At the DFT-r2SCAN level, orthorhombic Ag₄ZnGa (#62) shows a formation energy of -0.04 eV per atom. At the r2SCAN+rVV10 level, orthorhombic AlTeBr (#58) shows a formation energy of -0.87 eV per atom. At the DFT-r2SCAN level, hexagonal AgAlO₂ (silver aluminate) (#194) shows a formation energy of -2.18 eV per atom. At the r2SCAN+rVV10 level, orthorhombic LiTeBr₄ (#66) shows a formation energy of -0.79 eV per atom.